Within r2SCAN+rVV10, the reaction [C8H11O2Si]* + Ru(tmm)(CO)3 → [C8H11O2Si]Ru(tmm)(CO)2* + CO (Ru(tmm)(CO)3 = tricarbonyl(trimethylenemethane)ruthenium) at a full inhibitor layer of trimethoxy(phenyl)silane (bound by SiPh(OMe)3 + H* → SiC8H11O2* + CH4O; 2.1 per nm²), less one molecule per cell, on amorphous SiO2 with 4.1 OH per nm² (1.45 nm² cell) (remark: not checked against measurements; an unconfirmed saddle; one patch of a glass that a learned potential made; the reference layer relaxed to a lower form; the slab has a lower form) is found to have a transition-state energy (relative to the separated reactants) of 1.64 eV and an activation barrier (from the adsorbed state) of 2.42 eV.
The reaction Si-N + H2 → Si-H + H-N of one molecule with one Si-N bond in amorphous Si3N4 (at one 1.74 Å bond picked as typical, with the attacked Si bonded to 4 N, and the leaving N to 3 Si at angles of 93° and 145° to the bond) was studied in r2SCAN on r2SCAN+rVV10 geometries (remark: barely checked against measurements; a learned potential made the glass; other bonds change too; probably about 0.2 eV too low, to judge by coupled cluster on molecules; the attacked bond doesn't fully break), where its transition-state energy (relative to the free gas and the empty glass) equals 2.53 eV and its activation barrier (from the molecule's lowest state beside the bond) equals 1.15 eV.